Calculated properties

## CGeTa$_{3}$ in Cmcm
PET-OMAD-S (machine-learned potential) results
bulk modulus: 219 GPa

## In$_{4}$NiPd in P4/mmm
SevenNet-0 (machine-learned potential) results
bulk modulus: 74 GPa